Task: estimate the r2SCAN+D3(BJ) result for Cs₂SbOF₅ (space group I4mm).
Answer: E_form -2.67 eV per atom

Q: What does r²SCAN give for SnPo (space group F4̄3m)?
A: The DOS within ~0.2 eV of E_F is 0.274 states/eV per atom and the avg. Fermi velocity v_F is 4.055 10⁵ m/s.

Q: What does SG4 give for S replacing Te (S_{Te}) in Cu₃NbSe₃Te (space group R3m) (site fraction 1/4)?
A: The ΔE_sub is -0.67 eV.

Task: estimate the GGA-PBEsol result for intermetallic Mg₅Zn (space group R32).
Answer: average volume per atom 20.7 Å^3/atom

Q: What does r²SCAN give for the (110) facet of intermetallic SrMg₃La₂ (space group P4/mmm) (5.6 Å thick film)?
A: The E_vac − E_F is 3.14 eV.

Task: estimate the evGW0@r2SCAN result for neutral O in an interstitial position (Oᵢ) in AlB₄N₅ (space group I4̄) (cell size N_atoms = 30).
Answer: computed largest E_g near the Fermi energy 5.676 eV and computed highest occupied to lowest unoccupied eigenvalue gap 5.676 eV

Task: estimate the GGA-PBEsol result for SrCa₂In₂Ge (strontium calcium indium germanide) (space group Cmcm).
Answer: DOS within ~0.4 eV of E_F 0.506 states/eV per atom

Task: estimate the HSE result for V3Ru5 (space group Pbam).
Answer: DOS within ~0.4 eV of E_F 0.318 states/eV per atom

Q: What does PET-OMAD-S (machine-learned potential) give for the (100) facet of YCu₂Si₂ (yttrium copper silicide) (space group I4/mmm) (7.9 Å thick film)?
A: The surface formation energy is 1.67 J/m^2.

Q: What does BEEF-vdW give for intermetallic Pt₂Co₅Al₇ (space group P2/m)?
A: The net magnetization is 0.19 μ_B/atom.

Task: estimate the HSE result for the (11-20) surface of Ca2LaZn2Ga2 (space group R-3m) (8.8 Å film).
Answer: E_vac − E_F 3.40 eV

Task: estimate the GGA-PBEsol result for a neutral S antisite on the Se site (S_{Se}) in a sheet of Hf₃S₃Se₂Te (cell size N_atoms = 36).
Answer: VBM depth below vacuum 5.37 eV

Task: estimate the HSE result for Co replacing Pt (Co_{Pt}) (site 1 of 2) in intermetallic YRh₂Pt (space group C2/m) (site fraction 1/9).
Answer: ΔE_sub 1.31 eV

Q: What does N12 give for a neutral O vacancy (next to 3 Al and 1 Mg) in Mg2GaAl3O8 (space group R3m) (56-atom cell, from the pure elements) (remark: doubtful: it includes the strain energy of another functional's geometry)?
A: The formation enthalpy is 6.68 eV.

Q: What does vdW-DF give for a two-dimensional structure of Li₂IrCl₆ (lithium iridium chloride) (space group R3̄) (N = 2 layers) (remark: doubtful: the smearing may have much effect on the result)?
A: The net magnetization is 0.08 μ_B/atom.

Task: estimate the r²SCAN result for intermetallic Ba₂Ag₄Zn₃Ga (space group C222).
Answer: lattice parameter a 6.630 angstrom, b lattice parameter 6.787 angstrom and c lattice constant 10.35 angstrom